At the r2SCAN+rVV10 level, rhombohedral Ba1 Bi2 O4 (R-3m, rhombohedral) shows a layer electron affinity of 1.53 eV, a layer thickness between outermost nuclei of 6.61 Å, a layer strain when freed of -0.3 %, a layer spacing in the crystal of 10.10 Å and a shortest contact between layers of 3.48 Å.